Crystal & System & Method & Remark & Result \\
\hline
Co(0001) on Hf-terminated SrHfO3(010) & - & r2SCAN+rVV10 with HSE06 band edges & - & Schottky barrier to the conduction band 2.56 eV \\
cubic CuS2(100)/tetragonal ZnSnSb2(100) interface & - & r2SCAN+rVV10 & this method failed a lab check: work of separation & separation work 0.40 J/m^2 \\
hexagonal Cd(0001)/tetragonal ZrS(001) interface & - & r2SCAN+rVV10 & - & separation work 0.59 J/m^2; minimum interfacial distance 3.12 Å; contact potential difference Φ(Cd) − Φ(ZrS) 0.43 eV \\
interface between TiPt3 and InAlAs2(110) & - & r2SCAN meta-GGA & - & interface energy E_int 0.58 J/m^2 \\
cubic RuSi(100) with a tetragonal Sr4As2O(001) overlayer & - & r2SCAN+rVV10 with HSE06 band edges & - & VBM of Sr4As2O relative to RuSi -0.25 eV; CBM of Sr4As2O relative to RuSi 0.80 eV \\
hexagonal Ti2AlC(0001) contact on hexagonal WSe2(0001) & - & r2SCAN+rVV10 with HSE06 band edges & this method failed a lab check: a barrier's change between two metals on one substrate & Schottky barrier to the conduction band 0.58 eV; Schottky barrier to the valence band 0.84 eV \\
crystalline Zr3WN4/amorphous Al2O3 stack, interfacial oxygen 7 nm⁻² & - & r2SCAN meta-GGA & a learned potential made the glass; this method failed its lab check & Φm,eff 4.861 eV \\
rhombohedral Ti5Al2C3(0001)/cubic MgSe(100) interface & - & r2SCAN+rVV10 & - & minimum interfacial distance 2.70 Å; potential step due to the interface dipole 2.17 eV \\
Li(110) on ScN(001) & - & r2SCAN+rVV10 & this method failed its lab check & ideal work of separation (W_sep) 1.23 J/m^2; work of adhesion Wad (at most 2γ_metal) 1.10 J/m^2; wetting angle θ 0 deg \\
GaN/amorphous Al0.8Nb0.2O1.7 interface & - & r2SCAN with hybrid band edges & a learned potential made the glass & valence-band offset ΔEv (barrier for holes) 1.411 eV \\
interface between V3Si and Si(100), with Zr segregated at the interface & - & r2SCAN meta-GGA & - & interface energy E_int 0.75 J/m^2 \\
C2/m NbSb2(20-1) on P-3m1 CaMg2N2(0001) & - & r2SCAN+rVV10 & - & minimum interfacial distance 2.95 Å; potential step due to the interface dipole 1.62 eV \\
hexagonal Os(10-10)/orthorhombic Na2PtO2(011) interface & - & r2SCAN+rVV10 & - & minimum interfacial distance 2.84 Å; potential step due to the interface dipole 2.93 eV \\
tetragonal Fe2B(101)/rhombohedral KNO3(11-20) interface & - & r2SCAN+rVV10 & - & minimum interfacial distance 1.39 Å; potential step due to the interface dipole 0.82 eV \\
hexagonal TaB2(10-11)/orthorhombic In4Te3(010) interface & - & r2SCAN+rVV10 & - & minimum interfacial distance 2.44 Å; potential step due to the interface dipole -0.01 eV \\
interface between TaIr and InGaAs2(001) & - & r2SCAN with HSE06 band edges & this method failed its lab check & Schottky barrier to the conduction band -0.11 eV; Schottky barrier to the valence band 0.63 eV \\
interface between TiPdGe and Ga2AsP(001) & - & r2SCAN with HSE06 band edges & this method failed its lab check & Schottky barrier to the conduction band 0.90 eV; Schottky barrier to the valence band 0.91 eV \\
interface between Hf5Si3 and c-BN(001) & - & r2SCAN with HSE06 band edges & this method failed its lab check & Schottky barrier to the conduction band 3.62 eV; Schottky barrier to the valence band 2.16 eV \\
cubic Cs(100)/cubic BaZrO3(100) interface & - & r2SCAN+rVV10 & - & minimum interfacial distance 3.23 Å; potential step due to the interface dipole 0.21 eV \\
interface between ZrZn2 and 3C-SiC(100) & - & r2SCAN meta-GGA & - & interface energy E_int 1.62 J/m^2 \\
C in place of Ge at the interface of NiGe(212) on Ge(001) & 1.55×10¹⁴ per cm² & r2SCAN meta-GGA & another sort of site lies lower; the contact is strongly strained; a lone dopant may differ; an idealized interface; this method failed its lab check & interfacial segregation energy (Ge bulk reference) -0.55 eV; bulk-to-interface segregation energy ΔE_seg (NiGe bulk reference) -0.89 eV; site energy inside NiGe with respect to that inside Ge 0.34 eV \\
Pb0.5Ca0.5HfO3/KSb0.25Ta0.75O3 heterojunction on Pb0.5Ca0.5HfO3(001) & - & a dielectric-dependent hybrid + spin-orbit coupling & this method failed a lab check: barrier for electrons & CBM of KSb0.25Ta0.75O3 relative to Pb0.5Ca0.5HfO3 -1.406 eV \\
bilayer Ta2MoS6 & - & r2SCAN+rVV10 & this method failed a lab check: work of separation & interfacial work of separation 0.363 J/m^2 \\
rhombohedral YOF(0001)/monoclinic TiS3(10-1) interface & - & r2SCAN+rVV10 & - & separation work 0.37 J/m^2; minimum interfacial distance 2.16 Å; potential step due to the interface dipole -0.38 eV \\
Pd(110) contact to single-layer WSe2 & - & r2SCAN+rVV10 with HSE06 band edges & this method failed a lab check: a barrier's change between two contacts, against spectra & Schottky barrier to the conduction band 1.062 eV; Schottky barrier to the valence band 0.687 eV \\
cubic BeTe(110)/tetragonal ZnGeAs2(110) interface, lattice match 4 & - & r2SCAN+rVV10 & - & separation work 0.50 J/m^2; minimum distance across the interface 2.18 Å; interface dipole barrier -0.21 eV \\
Si/amorphous Hf0.5Ti0.5O1.45N0.36 interface & - & r2SCAN meta-GGA & a learned potential made the glass; this method failed its lab check & density ρ of the insulating film 6.554 g/cm^3; optical dielectric constant of the insulator 5.238 \\
GaN/amorphous Si0.9Ti0.1O1.71N0.19 interface & - & r2SCAN meta-GGA & a learned potential made the glass & density ρ of the insulating film 2.327 g/cm^3; optical dielectric constant of the insulator 2.421 \\
Hf3Ru/amorphous ZrO2 stack & - & r2SCAN with HSE06 band edges & a learned potential made the glass; doubtful & Schottky barrier to the valence band 4.232 eV \\
V(110) on LaScO3(001) & - & r2SCAN+rVV10 & - & interfacial distance 1.31 Å \\
GaN/amorphous MgN0.1O0.86 interface & - & r2SCAN meta-GGA & a learned potential made the glass & density ρ of the insulating film 2.930 g/cm^3; optical dielectric constant of the insulator 3.139 \\
crystalline NbYC2/amorphous HfO2 stack & - & r2SCAN with HSE06 band edges & a learned potential made the glass; doubtful & Schottky barrier to the valence band 4.431 eV \\